Crystal	Space group	Case	Functional	Ratio of Ge s PDOS to total DOS at EF (freestanding layer) [%]	Ge p-orbital character of the states at EF in the freestanding monolayer [%]	Ratio of Se s PDOS to total DOS at EF (freestanding layer) [%]	Se p-orbital character of the states at EF in the freestanding monolayer [%]
Ge1 Se1	Cmcm	orbitals: Ge Se	r2SCAN+D4	21	24	0.00	53